Calculated properties

AlAs (aluminum arsenide), diffusion of the Si_Al-V_Al complex, path: the lowest for long-range travel, charge -2 by HSE06 (remark: not checked against measurements) -> ΔP_min, lowest principal value of the transition-state elastic dipole tensor less the orientational average of the ground-state one (P > 0 for expansion) -4.3 eV, intermediate principal value of the saddle-point elastic dipole tensor relative to the orientation-averaged ground state (positive = expansive) -3.9 eV, largest eigenvalue of ΔP_ij = P_ij(saddle) − ⟨P_ij(ground state)⟩ averaged over orientations (positive for lattice expansion) 3.9 eV
GaN (gallium(III) nitride), migration of the Cl interstitial, path: the lowest for long-range travel, charge +1 by PBEsol (remark: a rival form or path lies close; not checked against measurements) -> ΔP_min, lowest principal value of the transition-state elastic dipole tensor less the orientational average of the ground-state one (P > 0 for expansion) -10.7 eV, intermediate principal value of the saddle-point elastic dipole tensor relative to the orientation-averaged ground state (positive = expansive) 1.6 eV, largest eigenvalue of ΔP_ij = P_ij(saddle) − ⟨P_ij(ground state)⟩ averaged over orientations (positive for lattice expansion) 14.8 eV
Al (Fm-3m), Nb migration by the vacancy mechanism, path: the lowest for long-range travel, on Al's site, paired with a vacancy of Al by PBEsol (remark: this method missed its lab check) -> ΔP_min, lowest principal value of the transition-state elastic dipole tensor less the orientational average of the ground-state one (P > 0 for expansion) -4.0 eV, intermediate principal value of the saddle-point elastic dipole tensor relative to the orientation-averaged ground state (positive = expansive) -1.8 eV, largest eigenvalue of ΔP_ij = P_ij(saddle) − ⟨P_ij(ground state)⟩ averaged over orientations (positive for lattice expansion) 6.6 eV
rock-salt TiC (Fm-3m), H migration by the interstitial mechanism, path: the lowest for long-range travel by PBEsol (remark: a doubtful electronic state; not checked against measurements) -> ΔP_min, lowest principal value of the transition-state elastic dipole tensor less the orientational average of the ground-state one (P > 0 for expansion) -2.7 eV, intermediate principal value of the saddle-point elastic dipole tensor relative to the orientation-averaged ground state (positive = expansive) -1.2 eV, largest eigenvalue of ΔP_ij = P_ij(saddle) − ⟨P_ij(ground state)⟩ averaged over orientations (positive for lattice expansion) -1.2 eV